crystal	system	functional	remark	result
gaseous MoMeCl3	name: trichloro(methyl)molybdenum	PBE0-D3(BJ)//ωB97X-D3(BJ)	not checked against measurements	vertical ionization potential 8.60 eV; adiabatic ionization energy 8.40 eV; vertical EA 1.53 eV; adiabatic electron affinity EA_ad 2.25 eV; vertical electron detachment energy of the anion 2.97 eV
gaseous Ga(OiPr)2	name: diisopropoxogallium	r2SCAN-D4//ωB97X-D3(BJ)	not checked against measurements	vertical ionization potential 7.60 eV; adiabatic ionization energy 6.84 eV; vertical EA 1.31 eV; adiabatic electron affinity EA_ad 2.17 eV; vertical electron detachment energy of the anion 2.65 eV
gaseous GaH3(NH3)	name: amminetrihydridogallium	r2SCAN-D4//ωB97X-D3(BJ)	not checked against measurements	vertical ionization potential 9.72 eV; adiabatic ionisation energy (cation relaxes to weakly associated fragments) 8.50 eV
gaseous TiCl3(NCO)	name: trichloro(isocyanato)titanium	PBE0-D3(BJ)//ωB97X-D3(BJ)	not checked against measurements	vertical ionization potential 11.10 eV; adiabatic ionization energy 10.87 eV; vertical EA 2.27 eV; adiabatic electron affinity EA_ad 2.83 eV; vertical electron detachment energy of the anion 3.35 eV